{"formula": "trigonal Ca3Al3NbSi2O14", "sg": "P321", "case": "temperature: 300, mass of: Ca, mass: 87.6", "xc": "Boltzmann equation in r2SCAN, with Ca's mass set to 87.6", "mean lattice thermal conductivity at 300 K by the Boltzmann equation in r2SCAN, with one element's mass changed [W/(m K)]": 1.65, "lattice thermal conductivity in its best direction at 300 K by the Boltzmann equation in r2SCAN, with one element's mass changed [W/(m K)]": 1.86, "lattice thermal conductivity in its worst direction at 300 K by the Boltzmann equation in r2SCAN, with one element's mass changed [W/(m K)]": 1.54, "ratio of the best direction's lattice thermal conductivity to the worst's at 300 K by the Boltzmann equation in r2SCAN, with one element's mass changed": 1.21, "mean lattice thermal conductivity with one isotope of each element at 300 K by the Boltzmann equation in r2SCAN, with one element's mass changed [W/(m K)]": 1.66, "mean width of the phonons, as a share of their frequency, at 300 K by the Boltzmann equation in r2SCAN, with one element's mass changed [%]": 3.60}